First-principles data

formula & system & theory & remark & log10 k$_{fwd}$ (s⁻¹) at 200 °C & log10 k$_{fwd}$ (s⁻¹) at 300 °C & log10 k$_{fwd}$ (s⁻¹) at 400 °C \\
\hline
reaction Ru(cymene)(tmm)* → Ru(cyclo[C(C(CH3)2)CHCHC(CH3)CHCH])(tmm)* + H* on Ru(0001) precovered with 7.5 CO per nm² & 1.59 nm² cell, cymene: p-cymene, tmm: trimethylenemethane & harmonic transition-state theory on rev-vdW-DF2 & this method missed its lab check on clean surfaces' barriers; the barrier may be far too high, as the path may not begin at the reactant's lowest pose; may be too fast, as any rise to the separated fragments isn't counted & 4.7 & 6.1 & 7.1 \\
reaction IrCp(CO)2* → IrCp(CO)* + CO* on Ir(111) precovered with 1.2 (Cp) per nm² & 1.61 nm² cell & harmonic transition-state theory on rev-vdW-DF2 & this method missed its lab check on clean surfaces' barriers; an adsorbate's ring lies on the surface, and has nearly left its metal; may be too fast, as any rise to the separated fragments isn't counted & 9.0 & 9.7 & 10.2 \\